Calculated properties

Task: estimate the r2SCAN result for a Ge_As center (next to 3 Al and 1 In) in In₂Al₂AsSb₃ (space group Cm) (1/6 substitution) (remark: doubtful).
Answer: substitution energy E_sub 1.05 eV

Q: What does r²SCAN+D3(BJ)-ATM give for a Ru_Ir⁰ center (next to 6 La and 1 Ru) in La-Ru-Ir-Rh compound La₆RuIr₂Rh (space group R3) (30-atom simulation cell)?
A: The density of states within about 0.4 eV of the Fermi energy is 0.529 states/eV per atom.

Q: What does BLYP give for the Mg-Cd-Au compound Mg₉CdAu₆ (space group P3̄1m) (two widely spaced dopants)?
A: The density of states within about 0.4 eV of the Fermi energy is 0.323 states/eV per atom.

Task: estimate the r²SCAN+D3(BJ) result for LuH₂Br (space group R3̄m).
Answer: formation energy -1.29 eV per atom

Task: estimate the HSE06 result for the (110) surface plane of Sc-Hf-Ir-Co compound ScHfIrCo (space group F4̄3m) (9.0 Å thin film).
Answer: density of states within about 0.2 eV of the Fermi energy 0.451 states/eV per atom, spin polarisation in the vicinity of the Fermi level 3.57 % and largest on-site spin moment 1.750 μ_B

Q: What does PBEsol give for the (001) surface plane of LaCrS₃ (lanthanum chromium sulfide) (space group Pnma) (6.5 Å thin film)?
A: The EA is 4.00 eV.

Q: What does r2SCAN give for a (112̄0)-oriented V₂NAs surface (space group P6₃/mmc) (6.1 Å thin film)?
A: The mean nearest-neighbor separation is 2.085 angstrom, the film thickness measured between the outermost atomic centers is 5.452 angstrom and the shortest nearest-neighbor distance is 1.915 angstrom.

Q: What does HSE06 give for a neutral Cu-on-Ni antisite in NiCu5 (space group Amm2) (36-atom cell, Ni-rich) (remark: doubtful: it includes the strain energy of another functional's geometry)?
A: The E_form is -0.32 eV.